Simulation summary

[PBE] TiCrSe2 in P-3m1, No. 164, on the lattice of TiMoSe2: ⟨d_NN⟩ = 2.584 Å, mean distance between the chromium site and the 6 closest atoms = 2.571 Å
[PBE] Pb4S3Se in R-3m, No. 166, +1.5% shear strain between [1-100] and [0001]: ⟨d_NN⟩ = 3.009 Å, shortest center-to-vertex distance in the S coordination polyhedron = 2.998 Å, distance from S to its farthest first-shell neighbor = 3.033 Å
[r2SCAN] Cd4Se2STe in Pmm2, +3% uniaxial strain along [100], other dimensions held: ⟨d_NN⟩ = 2.651 Å, shortest center-to-vertex distance in the Se coordination polyhedron = 2.679 Å, distance from Se to its farthest first-shell neighbor = 2.699 Å
[PBEsol] rutile ZnF2 in P42/mnm, No. 136, +1.6% uniaxial strain along [100], other dimensions held: ⟨d_NN⟩ = 2.048 Å, shortest center-to-vertex distance in the F coordination polyhedron = 2.048 Å, distance from F to its farthest first-shell neighbor = 2.049 Å
[LDA] MoReSe4, ultrathin sheet, +0.5% biaxial strain in its plane: ⟨d_NN⟩ = 2.485 Å, distance between the outermost atomic planes = 3.551 Å, shortest center-to-vertex distance in the Se coordination polyhedron = 2.465 Å, distance from Se to its farthest first-shell neighbor = 2.560 Å
[r2SCAN] PdSn4 in Ccce, No. 68, -1.5% uniaxial strain along [001], other dimensions held: ⟨d_NN⟩ = 2.795 Å, shortest center-to-vertex distance in the Sn coordination polyhedron = 2.795 Å, distance from Sn to its farthest first-shell neighbor = 2.800 Å
[r2SCAN] MgZnO2 in Cm, No. 8, +2% biaxial strain in the (100) plane, other dimensions held: ⟨d_NN⟩ = 1.994 Å, shortest center-to-vertex distance in the Zn coordination polyhedron = 1.990 Å, distance from Zn to its farthest first-shell neighbor = 2.015 Å
[LDA] ScZr2C3 in I4/mmm, No. 139, +4.5% biaxial strain in the (110) plane, other dimensions held: ⟨d_NN⟩ = 2.308 Å, shortest center-to-vertex distance in the Zr coordination polyhedron = 2.308 Å, distance from Zr to its farthest first-shell neighbor = 2.412 Å
[PBEsol] cubic perovskite SrTiO3, on the lattice of BaTiO3: ⟨d_NN⟩ = 2.151 Å, mean distance between the strontium site and the 12 closest atoms = 2.809 Å
[PBEsol] Pb2LaNbO6 in Pmm2, No. 25, -3% uniaxial strain along [001], other dimensions held: ⟨d_NN⟩ = 2.075 Å, shortest center-to-vertex distance in the Pb coordination polyhedron = 2.298 Å, distance from Pb to its farthest first-shell neighbor = 2.782 Å
[PBEsol] ZrHfO4 in I-4m2, No. 119, on the lattice of ZrTiO4: ⟨d_NN⟩ = 1.994 Å, mean distance between the hafnium site and the 6 closest atoms = 2.018 Å
[PBE] Si3Sn in P-4m2, No. 115, +1.6% biaxial strain in the (001) plane, other dimensions held: ⟨d_NN⟩ = 2.483 Å, shortest center-to-vertex distance in the Sn coordination polyhedron = 2.605 Å, distance from Sn to its farthest first-shell neighbor = 2.605 Å
[PBE] CoAl3 in P4/mmm, No. 123, +2.4% uniaxial strain along [100], other dimensions held: ⟨d_NN⟩ = 2.554 Å, shortest center-to-vertex distance in the Co coordination polyhedron = 2.487 Å, distance from Co to its farthest first-shell neighbor = 2.820 Å
[PBEsol] CdMnZnS3 in Imm2, No. 44, +1.5% biaxial strain in the (001) plane, other dimensions held: ⟨d_NN⟩ = 2.388 Å, shortest center-to-vertex distance in the Zn coordination polyhedron = 2.354 Å, distance from Zn to its farthest first-shell neighbor = 2.363 Å
[PBEsol] La2CdSnO6 in P21/c, +1.2% shear strain between [100] and [010]: ⟨d_NN⟩ = 2.146 Å, shortest center-to-vertex distance in the Cd coordination polyhedron = 2.182 Å, distance from Cd to its farthest first-shell neighbor = 2.401 Å
[PBE] Ta2TiC3 in Immm, -1.5% biaxial strain in the (010) plane, other dimensions held: ⟨d_NN⟩ = 2.170 Å, shortest center-to-vertex distance in the Ti coordination polyhedron = 2.163 Å, distance from Ti to its farthest first-shell neighbor = 2.218 Å
[r2SCAN] CdZn2S3 in P3m1, -3.6% uniaxial strain along [1-100], other dimensions held: ⟨d_NN⟩ = 2.337 Å, shortest center-to-vertex distance in the S coordination polyhedron = 2.299 Å, distance from S to its farthest first-shell neighbor = 2.503 Å
[rev-vdW-DF2] WSbBr in P-6m2, No. 187, on the lattice of WAsBr: ⟨d_NN⟩ = 2.713 Å, mean distance between the antimony site and the 3 closest atoms = 2.782 Å
[PBEsol] Eu2PtAu in Fm-3m, +2.4% biaxial strain in the (001) plane, other dimensions held: ⟨d_NN⟩ = 3.146 Å, shortest center-to-vertex distance in the Au coordination polyhedron = 3.146 Å, distance from Au to its farthest first-shell neighbor = 3.146 Å
[LDA] GeBiGaS4 in I-4m2, No. 119, on the lattice of GeBiSbS4: ⟨d_NN⟩ = 2.572 Å, mean distance between the gallium site and the 6 closest atoms = 2.604 Å
[LDA] CoNiCu in P3m1, No. 156, +1.5% biaxial strain in the (10-10) plane, other dimensions held: ⟨d_NN⟩ = 2.423 Å, shortest center-to-vertex distance in the Ni coordination polyhedron = 2.412 Å, distance from Ni to its farthest first-shell neighbor = 2.518 Å
[PBEsol] Sb2Te3, ultrathin sheet: ⟨d_NN⟩ = 3.013 Å, distance between the outermost atomic planes = 7.342 Å, cell length a = 4.240 Å, mean distance between the antimony site and the 6 closest atoms = 3.061 Å
[rVV10] GaB3N2Sb2 in Pmm2, on the lattice of GaB3N2As2: ⟨d_NN⟩ = 1.628 Å, average first-shell bond length around the Sb site = 2.054 Å
[PBE] Zn3SO2 in Cmc21, No. 36, +1.5% biaxial strain in the (001) plane, other dimensions held: ⟨d_NN⟩ = 2.092 Å, shortest center-to-vertex distance in the Zn coordination polyhedron = 2.037 Å, distance from Zn to its farthest first-shell neighbor = 2.046 Å